1. CaZn3SeTeS2 (Pmm2): DFT (r2SCAN) formation enthalpy -1.09 eV atom⁻¹
2. VAl2 (Cmmm): DFT (PBEsol) cell volume per atom 14.3 Å3/atom
3. SrScInSnO6 (R3): r²SCAN+D3(BJ)-ATM formation enthalpy -2.64 eV atom⁻¹
4. Hf3NbC2N2 (P-6m2): SevenNet-l3i5 (machine-learned potential) formation enthalpy -1.11 eV atom⁻¹